Calculated properties

According to rev-vdW-DF2//r2SCAN+rVV10, the etch step (*Ge)(*Si)(*SiH)GeH + HCl(g) → (*Ge)(*Si)GeHCl + *SiH2 (HCl breaking the Ge-Si dimer bond) on H/Si0.5Ge0.5(100)-(2×1) at a coverage of one H on each dimer atom (at the Ge initially bonded to H (1.54 Å), Si (2.40 Å), Si (2.46 Å) and Ge (2.44 Å), breaking its 2.46 Å bond, 1.22 nm² cell) (remark: r2SCAN+rVV10 missed its lab check on barriers; a lower path may exist; one random arrangement of the alloy) has an activation barrier (from the adsorbed state) of 1.35 eV, a transition-state energy (relative to the separated reactants) of 1.14 eV, a reverse barrier of 1.82 eV and an overall barrier (largest rise from any state to a later one) of 1.35 eV.

According to ωB97M(2) with measured sublimation enthalpies, the reaction Ru(EtCp)(dmpd)(g) + 15 O2(g) → Ru(s) + 14 CO2(g) + 8 H2(g) + 2 H2O(g) (dmpd: 2,4-dimethylpentadienyl) (remark: the same calculation in ωB97M-V missed its lab check) has a reaction enthalpy at 298 K of -61.86 eV.

According to r2SCAN, a substitutional Rh impurity at the Si site in IrSi (Pnma, No. 62) (remark: not checked against measurements) has a solution energy (against bulk Rh and bulk Si) of 3.18 eV.

According to r2SCAN on r2SCAN+rVV10 geometries, a Br atom (bonded to 3 Mo of the surface; one of 3 alike) of reacted SiBr4 (split into BrSi (on Mo) and 3 × Br (on Mo)) on bare Mo(110) surface (adsorbed at an areal density of 0.89/nm²) (remark: other products may be lower) has a Bader charge of Br (ground state) of -0.55 e, a Bader charge of Br (with the core hole, counting its charge) of -0.06 e and an adsorbate's gain of Bader electrons with the core hole (which overstates the charge transfer) of 0.57.

At the PBEsol level, Ca,W co-doped antipolar orthorhombic Pbca ZrO2 with 3.12% Ca and 3.12% W on the cation sites (unstressed, disorder represented by a single Zr30CaWO64 quasirandom cell) (remark: not checked against measurements) shows an energy relative to the polar Pca21 phase of -12.2 meV per formula unit.

At the RPBE level, a single Ni adatom at a close-packed step on vicinal Rh(100) (remark: the same calculation in r2SCAN+rVV10 missed its lab check on metal adatoms) shows an adsorption energy at the step's foot, from the free atom (negative if bound) of -4.045 eV.

At the PBEsol level, Hf0.5Zr0.5O2:Ba (Pca2₁, 3.12% cation-site substitution, 1.56% of O sites vacant for charge balance) (polar-phase (111) in-plane lattice, ε_∥ = +3%, this phase in its lowest-energy epitaxial orientation, single quasirandom Zr16Hf15BaO63 supercell) (remark: not checked against measurements) shows a shortest edge of the pseudocubic cell of 5.105 Å, a middle edge of the pseudocubic cell of 5.130 Å and a longest edge of the pseudocubic cell of 5.330 Å.

At the r2SCAN+rVV10 level, rutile-type TiO2 with 2 substitutional Ga on the Ti sublattice and 1 vacancy on the O sublattice per 8-formula-unit cell (energetically preferred among sampled configurations, (110) thin film coherent with SnO2, P1 structure, axes a ≤ b of the rutile parent cell) (remark: this method missed its lab check; for one orientation of the dopants; the film keeps a shear from its dopants' order; the cell is polar, so this may be a frozen ferroelectric's response; r2SCAN+rVV10 missed a lab check of how strain shifts anatase's soft mode; undoped rutile TiO2 comes out much too soft) shows a soft-mode frequency along c of 237 cm-1, a soft-mode share of the ionic permittivity along a of 0.10 and a soft-mode share of the ionic permittivity along c of 0.21.

According to r2SCAN+rVV10, the etch reaction SrF2(s) + 2 PEt3(g) → SrF2(PEt3)2(g) of bulk crystalline SrF2 (Fm-3m) has an overall reaction energy per atom removed of 3.04 eV.

According to PBEsol, an isolated Ti adatom on Cu(111) under 1.5% biaxial compressive strain (remark: the same calculation in r2SCAN+rVV10 missed its lab check on metal adatoms) has an adsorption energy from the free atom (negative if bound) of -3.836 eV.

At the RPBE//r2SCAN+rVV10 level, the reaction HCl(g) → HCl(surface, split or whole) on hydroxylated bixbyite Y2O3(111) (3.1 bridging OH/nm²) after adsorption of 3.1 HCl/nm² (lateral cell area of 1.94 nm²) (remark: not checked against measurements; a rebuilt layer, which a real surface needn't reach) shows a mean reaction energy (from zero up to this coverage) of -1.53 eV and a mean reaction energy (from 2.1 per nm² up to this coverage) of -1.25 eV.

At the HSE06 on r2SCAN geometries level, an O atom (bonded to 4 In; 3.83 Å from the defect) at an O vacancy holding two H (charge +2; as one H on metal and a hydroxyl; the missing O was bonded to 2 In and 2 Ga; nearest metals Ga at 1.8 Å, In at 2.4 Å, Ga at 2.4 Å, In at 2.4 Å and Ga at 3.4 Å) in a-In-Ga-O (cation ratio In:Ga = 3:1) (remark: such values missed their lab check; a learned potential made the glass) shows a quadrupole coupling C_Q of ¹⁷O of -2.58 MHz.

At the r2SCAN+rVV10 level, the reaction O-H* + SiMe(OMe)3 + H2O → O-SiMe(OMe)2* + MeOH + H2O (first ligand exchange) on α-cristobalite SiO2(101) with a single-silanol density of 4.9 nm⁻² (periodic cell with a 1.63 nm² cross section) shows a zero-point correction to the activation barrier (from the adsorbed state) of -0.06 eV, a zero-point correction to the transition-state energy (relative to the separated reactants) of 0.08 eV, a zero-point correction to the co-adsorption energy of both molecules before reaction of 0.14 eV and a zero-point correction to the reaction energy (from the separated reactants to the separated products) of -0.02 eV.

At the binary-encounter-Bethe (BEB) theory on G0W0 levels//ωB97X-D3(BJ) level, gaseous CH2I2 (name: diiodomethane) (remark: not checked against measurements) shows an electron-impact ionization rate coefficient (Maxwellian electrons, kT = 2 eV) of 7.6e-16 m³/s, an electron-impact ionization rate coefficient (Maxwellian electrons, kT = 3 eV) of 5.3e-15 m³/s, an electron-impact ionization rate coefficient (Maxwellian electrons, kT = 5 eV) of 2.9e-14 m³/s and an electron-impact ionization rate coefficient (Maxwellian electrons, kT = 10 eV) of 1.2e-13 m³/s.

At the LAK on r2SCAN geometries level, an O atom (neighbours Ga at 1.78 Å (which has 3 O), In at 2.05 Å (5 O), In at 2.14 Å (6 O); 3.09 Å from the defect) at an O vacancy (charge +1; the missing O was bonded to 3 Ga; nearest metals Ga at 1.9 Å, Ga at 2.0 Å, Ga at 2.4 Å, Ga at 2.9 Å and In at 3.7 Å) in a-In-Ga-O (cation ratio In:Ga = 1:5) (remark: not checked against measurements; a learned potential made the glass; this form is never the stable one in HSE06) shows an isotropic ¹⁷O hyperfine coupling of -27.5 MHz, a principal ¹⁷O hyperfine value (smallest in size) of -18.6 MHz, a principal ¹⁷O hyperfine value (middle in size) of -19.1 MHz and a principal ¹⁷O hyperfine value (largest in size) of -45.0 MHz.

According to HSE06 (partly with r2SCAN force constants) + T-matrix and Boltzmann transport, interstitial Si in alpha-Ga2O3 (R-3c) (charge +4, no free-carrier scattering, 1e20 defects/cm³) (remark: the same calculation in r2SCAN missed its lab check on dopants that give free carriers; the defect's scattering is probably a little low) has a lattice thermal conductivity at 300 K (perpendicular to c) of 10.2 W/(m K) and a lattice thermal conductivity at 300 K (along c) of 11.6 W/(m K).

At the RPBE level, interstitial F at the coincidence interface of Al3Sc(111) with N-terminated WC-type TaN(0001) (one solute atom per 0.87 nm², matched at 1:4 surface cells, rotated by 0°, TaN strained by -1.6% and -1.6%) (remark: not checked against measurements; an idealized interface, with no sites tried inside the TaN) shows a segregation energy from an interstitial site in bulk Al3Sc (negative if bound) (most stable site) of -0.89 eV.

According to HSE06, Rh on Mg's site in MgO (Fm-3m) (charge 0, spin 1/2, about D4h symmetry, nucleus: O with 5 Mg at 2.09 to 2.13 Å and 1 Rh at 2.12 Å, 2.12 Å from the atom with the most spin, mean of 4 alike) has an isotropic ¹⁷O hyperfine coupling a of -10.2 MHz, an axial ¹⁷O hyperfine coupling b (A∥ = a + 2b) of -1.82 MHz, a quadrupole coupling eQVzz/h of ¹⁷O of -3.64 MHz, a field-gradient asymmetry η of 0.01, a net spin on the atom (in its Voronoi cell) of 0.005 electrons and a net s spin on the atom (in its PAW sphere) of 0.001 electrons.

At the PBEsol level, the band of the antisymmetric Zn-O stretch of O bonded to Hf and two Zn (one mode per cell) at the reacting site before the step O-H* + O-HfCl3* → (O)2HfCl2* + HCl (earlier: HfCl4 binds at O-H and loses Cl as HCl) on a-InGaZnO4 surface at a coverage of 6.9 OH/nm² (lateral cell size 1.2 nm²) (remark: such values missed their lab check in r2SCAN+rVV10; one small patch, and a learned potential made the glass; less sure, as it couples to atoms that were held) shows a harmonic wavenumber of 441 cm-1.

At the r2SCAN on HSE06 geometries level, a C-on-Si antisite defect neighboring a C-on-Si antisite defect in 4H-SiC (P63mc, No. 186) (4H polytype, charge +1, spin 1/2, on the quasi-cubic site of Si and the quasi-cubic site of Si, about C1 symmetry, nucleus: C with 1 C at 1.56 Å and 2 Si at 1.90 to 1.91 Å, with the most spin) shows a net spin on the atom (in its Voronoi cell) of 0.684 electrons.

According to r2SCAN ΔSCF on r2SCAN+rVV10 geometries, a Cl atom (bonded to In of the surface) of reacted SiH2Cl2 (split into ClH2Si (on P) and Cl (on In)) on pristine InP(110) (adsorbed at an areal density of 0.68/nm²) (remark: its lab check passed, but had no case like this; other products may be lower) has a core-level Cl 2p3/2 binding energy (from the vacuum level of the adsorbate-free surface, calibrated to one measured line) of 202.58 eV.

According to PBEsol ΔSCF on r2SCAN+rVV10 geometries, a Cl atom (bonded to Si, and to Al of the surface; Cl-Si 2.34 Å, Cl-surface Al 2.33 Å; one of 2 alike) of intact adsorbed SiCl4 on AlN(0001), with three F for every four top Al atoms (coverage 1.00 per nm²) (remark: not checked against measurements; the slab has an unscreened polarization field; at best metastable, as a reacted form is lower; a bond of the surface opens) has a core-level Cl 2p3/2 binding-energy shift (relative to Cl bonded to Si in gaseous SiCl4) of -0.69 eV.

According to HSE06 ΔSCF, an added Al atom (bonded to 4 O at 1.76 to 1.89 Å; 1.6 Å into the orthorhombic Hf0.5Zr0.5O2 from the interface) at an O vacancy with 2 Al in place of Hf and Zr beside it (charge +2; 1.2 Å into the orthorhombic Hf0.5Zr0.5O2 from the interface) in a stack of Hf0.5Zr0.5O2 (orthorhombic, (100) orientation) on SiO2 (amorphous) (remark: atoms' shifts narrowly missed their lab check; one small model of the interface; the alloy is an ordered stand-in) has a core-level Al 2p binding energy (from the valence band maximum of orthorhombic Hf0.5Zr0.5O2, calibrated to one measured line) of 72.41 eV.

According to harmonic transition-state theory on r2SCAN+rVV10//rev-vdW-DF2, the reaction MoHCp2* → MoCp2* + H* on Si-terminated hexagonal MoSi2(10-11) (remark: the same calculation in rev-vdW-DF2 missed its lab check on barriers; the surface itself rearranges) has a log10 of the forward rate constant in s⁻¹ (200 °C) of 10.1, a log10 of the forward rate constant in s⁻¹ (300 °C) of 10.6, a log10 of the forward rate constant in s⁻¹ (400 °C) of 11.1 and a log10 of the backward rate constant in s⁻¹ (300 °C, per site at unit coverages) of 3.6.